Calculated properties

CuOs$_8$Re$_5$ in P$\bar{6}$m2, #187 was studied in r2SCAN, where its volume per atom equals 14.1 Å^3/atom.

ScGeSbTe$_4$ in Pnma, #62 was studied in r2SCAN, where its volume per atom equals 32.8 Å^3/atom.